Calculated properties

compound	space group	case	theory	remark	result
tellurium-doped germanium (Fd-3m) with a substitutional dopant concentration of 6.8×10²⁰ cm⁻³ (1.56 at.%)	-	periodically doped with neutral impurities, r2SCAN cell parameters from before doping, excluding SOC, CB edge read at the L point	LAK on r2SCAN geometries	not checked against measurements	ΔE on doping (lowest sublevel of the split CB edge, majority spin) -0.456 eV; share of spectral weight held by the lowest level resulting from the splitting of the majority-spin CBM 16 %; shift of the second-lowest majority-spin component of the split CBM relative to the undoped CBM -0.056 eV; spectral weight of the second-lowest level into which the conduction band edge splits (majority spin) 76 %
amorphous InGaZnO4 (cooled at 3 K/ps)	-	O atom (bonded to 1 In, 1 Ga and 2 Zn; 2.77 Å from the defect) at an O vacancy (charge +2; the missing O was bonded to 3 In and 1 Zn; nearest metals In at 2.2 Å, In at 2.3 Å, In at 2.6 Å, Zn at 2.7 Å and Ga at 3.1 Å)	LAK on r2SCAN geometries	such values missed their lab check; a learned potential made the glass	¹⁷O C_Q 2.16 MHz
the gas-phase dissociative electron attachment e⁻ + GeF3 → GeF2 + F⁻	-	-	PBE0-D3(BJ)//ωB97X-D3(BJ)	not checked against measurements	minimum energy thermochemically required for the reaction at 0 K -0.37 eV
Ge–Si bond cleavage in GeHF$_{2}$-SiH$_{3}$ (a cluster model of SiGe) by OH⁻ in aqueous solution	-	3 additional explicit water molecules, 1 M etchant, associative mechanism	ωB97M-V/SMD//B3LYP-D4	this method missed its lab check	electronic energy of the reactant complex relative to the isolated reactants -27.6 kJ/mol; electronic energy of INT1 (adduct) relative to the isolated reactants -123.8 kJ/mol; electronic energy of the second intermediate (bond cleaved, new group on the central atom) relative to the separated reactants 20.5 kJ/mol; TS3 electronic energy (H transfer, vs. free reactants) 27.2 kJ/mol; electronic energy ΔE of the product complex referenced to the free reactants -147.5 kJ/mol
the reaction Ti(cyclo[CCHCHCHCH])(Cp)* → Ti(Cp)* + cyclo[CCHCHCHCH]* on Si-terminated TiSi(210) (axes b < c < a)	-	-	r2SCAN+rVV10//rev-vdW-DF2	this method puts whole depositions too far uphill	ΔE$_{rxn}$ (species adsorbed separately) 0.04 eV
β-Si$_{3}$N$_{4}$	-	zirconium on the silicon site (ZrSi), charge -1, spin 1/2, about Cs symmetry, nucleus: Zr with 5 N at 2.02 to 2.70 Å, part of the defect and with the most spin	HSE	hardly checked against measurements for such a metal; much of the isotropic part may be the PAW potential's error; the isotropic part is numerically unsure by about 3 MHz; the orbital term is left out, and may be large; the isotropic part lacks core polarization	isotropic ⁹¹Zr HFCC 39.9 MHz
CH$_{3}$C(CH)CH$_{3}$ adsorbate on Ni(111)	-	-	RPBE//rev-vdW-DF2	the same calculation in rev-vdW-DF2 missed its lab check	formation energy referenced to gas-phase CH$_{4}$ and H$_{2}$ 4.26 eV
bare (111) face of copper	-	reaction [C5HF6O2]* + HfCl4 → Cl* + [C5HF6O2]HfCl3* at a full inhibitor layer of hexafluoroacetylacetone (enol) (bound by Hhfac → C5HO2F6* + ½ H2; 2.7 per nm²), A = 1.48 nm², P = 10 Pa	transition-state theory on r2SCAN+rVV10	not checked against measurements; a higher saddle may lie on the way; a product has no bond to the surface, and might desorb; from a constrained structure, not a true saddle; the top may be a constrained point on the way into the layer; with estimated vibrations	common logarithm of the rate coefficient for the reverse process (per second) at 250 °C -2.3
bare Rh(111)	-	F atom (bonded to 3 Rh of the surface) of adsorbed atomic F, coverage 1.01 per nm²	r2SCAN on r2SCAN+rVV10 geometries	-	ground-state Bader charge of F -0.63 e; final-state partial charge on F from Bader analysis, including the charge of the core hole -0.05 e; Bader electron gain ΔN of the adsorbate in response to core ionization (overestimates the transferred charge) 0.42
antipolar orthorhombic (Pbca) HfO2 with Ce on 6.25% of the cation sites, with the dopants filling adjacent cation planes in turn, normal to the polar phase's c axis	-	Hf$_{30}$Ce$_{2}$O$_{64}$ supercell, cell shape and volume relaxed to zero stress	HSE06 on r2SCAN+rVV10 geometries	not checked against measurements	HOMO energy relative to the polar Pca2_1 phase, anion-aligned -0.12 eV; ΔE$_{C}$ relative to the polar Pca21 phase (aligned at the anions) -0.03 eV
gas-phase reaction GeH4 + HF → GeH3F + H2	-	-	transition-state theory on r2SCAN-D4//PBE0-D3(BJ)	not checked against measurements; a structure keeps a stray imaginary mode; the barrier from the reactants' complex may be much higher	log10 of the reaction frequency per molecule (s⁻¹) in 100 Pa of co-reactant at 200 °C -11.7; log10 of the reaction frequency per molecule (s⁻¹) in 100 Pa of co-reactant at 300 °C -8.9; log10 of the reaction frequency per molecule (s⁻¹) in 100 Pa of co-reactant at 400 °C -6.9
CCCC* dissociation into CCC* and C* on the Si-terminated TaSi$_{2}$(10$\bar{1}$2) surface	-	-	harmonic transition-state theory on r2SCAN+rVV10//rev-vdW-DF2	the same calculation in rev-vdW-DF2 missed its lab check on barriers; the surface itself rearranges	log10 of the forward rate coefficient in s⁻¹ at 200 °C -5.0; log10 of the forward rate coefficient in s⁻¹ at 300 °C -1.8; log10 of the forward rate coefficient in s⁻¹ at 400 °C 0.5
Σ5 (001) twist grain boundary in C11b MoSi2	-	-	PBEsol + Landauer transport	the same calculation in r2SCAN missed its lab check on pure metals' clean boundaries; sensitive to the cell, as the crystal has few channels; may not be converged	RA product 38.3 fΩ m²; 1 − T̄ (T̄ = mean electron transmission probability) 84.1 %; areal Landauer conductance 0.02197 ×10¹⁵ S/m²
the aqueous equilibrium [Zn(H2O)6]²⁺ + C2H3N ⇌ [Zn(C2H3N)(H2O)5]²⁺ + H2O	-	ligand, in any protonation state: acetonitrile	DLPNO-CCSD(T)/CBS//B3LYP-D4 plus ωB97M-V/SMD solvation with no outer waters	the same calculation in ωB97M-V/SMD missed its lab check; the method's mean absolute error on like measurements is 9.5 log units	log stability constant (log₁₀ K) at 25 °C -1.0
Pca2₁ Hf$_{0.75}$Zr$_{0.25}$O$_{2}$ with an uncompensated oxygen-vacancy concentration of 3.12% of the O sublattice	-	mechanically free, single Hf$_{24}$Zr$_{8}$O$_{62}$ SQS, monodomain, long axis as 1, polarization as 3, sign of P taken from the fluorite reference	HSE	not checked against measurements	piezoelectric coefficient d$_{33}$ -2.7 pm/V; piezoelectric coefficient d$_{31}$ -3.3 pm/V; piezoelectric coefficient d$_{32}$ -1.5 pm/V; piezoelectric coefficient d$_{15}$ -3.0 pm/V; piezoelectric coefficient d$_{24}$ 5.8 pm/V; clamped-film piezoelectric coefficient d33,f along c -4.15 pm/V
wurtzite AlN	P63mc	interstitial N, charge +1, spin 1, about Cs symmetry, nucleus: Al with 4 N at 1.87 to 1.90 Å, 4.46 Å from the atom with the most spin, mean of 2 alike	PBEsol on HSE06 geometries	-	e²qQ/h of ²⁷Al -2.73 MHz; Voronoi spin population of the atom 0.005 electrons
0.5 ML O(3-fold hollow)/Mo(110)-(2×1)	-	surface Mo atom (bonded to O and 10 Mo, and to N of the adsorbate; 1.1 Å below the adsorbate-free surface's top heavy atom; one of 2 alike) beside intact adsorbed Zr(NMe2)4, surface coverage 0.89 nm⁻²	PBEsol ΔSCF on r2SCAN+rVV10 geometries	its lab check passed, but had no case like this; partly dissociated, with a bond stretched by over 18%	Mo 3d5/2 core-level binding energy relative to E$_{F}$ (calibrated against one experimental peak) 228.13 eV; ΔBE(Mo 3d5/2) vs. the substrate peak 0.24 eV
Sc$_{5}$Si$_{3}$	P6$_{3}$/mcm	r²SCAN geometry	PBEsol + Boltzmann transport with a constant mean free path	not checked against measurements	orbital MR (B ⊥ I, Bλ = 100 T nm, three-axis average) 2.9 %; orbital MR (B ⊥ I, Bλ = 1000 T nm, three-axis average) 54 %; longitudinal orbital magnetoresistance Δρ/ρ at Bℓ = 100 T nm, averaged over three axes 1.2 %; longitudinal orbital magnetoresistance Δρ/ρ at Bℓ = 1000 T nm, averaged over three axes 17 %
clean (001) surface of C54-TiSi$_{2}$	-	HfCl4 adsorbed, surface cell area 1.57 nm²	r2SCAN+rVV10	the slab has a lower form	adsorption-induced change in cell dipole moment, positive with the positive end outward -0.63 e Å; ΔΦ$_{ads}$ 0.70 eV; zero-point energy correction to the adsorption energy 0.04 eV; harmonic entropy change of adsorption, ΔS$_{ads}$(250 °C, 1 bar) -194 J/(mol K)
F-terminated m-ZrO$_{2}$($\bar{1}$11) (18.0 F nm⁻²)	-	reaction Zr* + 4 F* + 4 HCl(g) → Zr vacancy + ZrCl4(g) + 4 HF(g) at a top Zr atom (originally bonded to already come out onto the surface, 6.4 Å from its site, and has 6 F), rebuilt surface geometry, in-plane cell area 1.33 nm²	ωB97M-V//r2SCAN+rVV10	r2SCAN+rVV10 missed its lab check on which materials etch; the surface has many rebuilt forms, and lower ones may exist; the surface is metastable, as it has a lower form	overall reaction energy, normalised to the number of atoms removed 3.41 eV
gaseous SnF4(NCMe)	-	name: (acetonitrile)tetrafluorotin	ωB97M-V//ωB97X-D3(BJ)	-	cation energy change on optimisation from the neutral molecule's geometry (cation isomerises) -2.50 eV; anion relaxation energy, E(relaxed) − E(at neutral geometry), for an anion in loosely bound fragments -2.17 eV
zinc-blende SiGe	-	zinc interstitial (Zn$_{\mathrm{i}}$), atomically ordered alloy, minimum-energy site along the migration pathway	HSE	not checked against measurements	triply degenerate eigenvalue of the elastic dipole tensor (q = 0, > 0 for dilatation of the crystal) 7.4 eV
amorphous indium gallium oxide with an atomic In:Ga ratio of 1:2	-	In atom (neighbours O at 1.99, 2.04 and 2.10 Å; nearest metal Ga at 2.82 Å; 2.17 Å from the defect) with the most spin in its sphere at an O vacancy (charge +1; the missing O was bonded to 1 In and 2 Ga; nearest metals Ga at 1.5 Å, Ga at 2.1 Å, In at 2.2 Å, Ga at 3.4 Å and Ga at 3.4 Å)	LAK on r2SCAN geometries	not checked against measurements; a learned potential made the glass; the isotropic part lacks core polarization; this form is never the stable one in HSE06	¹¹⁵In hyperfine tensor average (A$_{xx}$ + A$_{yy}$ + A$_{zz}$)/3 1628 MHz; smallest-magnitude principal value of the ¹¹⁵In hyperfine tensor 1528 MHz; ¹¹⁵In A-tensor principal value (middle by absolute value) 1531 MHz; ¹¹⁵In HFCC (largest-magnitude principal component) 1827 MHz
α-cristobalite SiO$_{2}$(101) surface with 4.9 NH$_{2}$/nm²	-	band of the scissor of CH2 bonded to C and N (mixed with the antisymmetric deformation of CH3 bonded to N; antisymmetric deformation of CH3 bonded to C; 2 modes per cell) at the reacting site after the step N-H* + Hf(NEtMe)4 → N-Hf(NEtMe)3* + HNEtMe, 1.6 nm² surface cell	GGA-PBEsol	not checked against measurements; one of several forms of this termination; the product may have lower forms; rough, from few k-points	I$_{IR}$ per cell (in-plane, x + y) 5.3 km/mol
NaTl	Fd$\bar{3}$m	r²SCAN geometry	LAK	the lattice has imaginary phonons at 295 K in one or more functionals	ballistic conductance per unit area across the (001) plane 0.292 ×10¹⁵ S/m²; ballistic conductance per unit area across the (110) plane 0.283 ×10¹⁵ S/m²; ballistic conductance per unit area across the (111) plane 0.287 ×10¹⁵ S/m²
sublimation Ga2(NHtBu)2Cl4(s) → Ga2(NHtBu)2Cl4(g)	-	molecular solid, P21/c, 2 f.u. per primitive cell	rev-vdW-DF2	this method missed its lab check on differences between like compounds; probably too high, as the crystal has no thermal expansion or disorder; a very soft mode may overstate the entropy and pressure	sublimation entropy ΔS$_{sub}$ at 298 K and 1 bar 227 J/(mol K)
baddeleyite (ZrO$_{2}$)	-	iron on the zirconium site (FeZr), ground-state configuration in each charge state	HSE	the spin is unsure; the supercell may bias an open shell's anisotropy; not checked against measurements	formation energy sensitivity to equibiaxial tensile strain in the (001) plane for the defect with charge 0, ∂E$_{form}$/∂ε 112 meV/%; ∂E$_{form}$/∂ε for [100] uniaxial loading with free lateral relaxation, tensile strain positive, charge 0 20 meV/%
gas-phase reaction CH3CCC(CH3)O → CH3C(O)CCCH2 + H	-	-	a collision-limit estimate on ωB97M(2)//PBE0-D3(BJ) with Lindemann falloff	not checked against measurements	log10 of the upper limit to the rate constant in s⁻¹ at 300 °C in 100 Pa of N$_{2}$ -18.1
the reaction 3 Ir(CH2CHCH2)(CO)3(g) + 5 SiH3CH3(g) → Ir3Si5(s) + 3 CH3CHCH2(g) + 5/2 C2H4(g) + 9 CO(g) + 17/2 H2(g)	-	-	r2SCAN+rVV10//rev-vdW-DF2	this method missed its lab check, putting depositions too far uphill	electronic energy of reaction 3.54 eV; free energy of reaction, ΔG$_{r}$, at 200 °C and a partial pressure of 1 bar for each gas -6.39 eV; free energy of reaction, ΔG$_{r}$, at 300 °C and a partial pressure of 1 bar for each gas -8.25 eV; free energy of reaction, ΔG$_{r}$, at 400 °C and a partial pressure of 1 bar for each gas -10.10 eV
Rh_5/α-Al$_{2}$O$_{3}$(0001) (fluorinated surface, 15.3 bridging F nm⁻²)	-	adsorption only, no surface reaction	r2SCAN+rVV10	this method missed its lab check; the flat form isn't level	energy of the heaped or upright form less the flat-lying form -1.15 eV
isolated neutral Rb–Xe atom pair	-	lowest electronic state found, relative to the separated-atom limit	scalar-relativistic Hartree-Fock	not checked against measurements	two-body interaction energy at 3.5 Å separation 0.264 eV; two-body interaction energy at 3.75 Å separation 0.170 eV; two-body interaction energy at 4 Å separation 0.118 eV
unsupported 5-cation-layer HfO$_{2}$ (101) slab cleaved from the tetragonal P42/nmc phase	-	3.6 × 3.6 × 5.2 Å cell setting, +3% equibiaxial strain, adsorbate-free, no symmetry breaking allowed	r2SCAN+rVV10	not checked against measurements	σ$_{xx}$ of the identically strained bulk (x ∥ 7.34 Å in-plane lattice vector, tensile > 0) 9.03 GPa; in-plane σ$_{bulk}$ perpendicular to the 7.34 Å cell edge at the same strain (σ > 0 in tension) 3.84 GPa; bulk shear stress magnitude τ at the same strain (in-plane, along the 7.34 Å cell edge) 0.00 GPa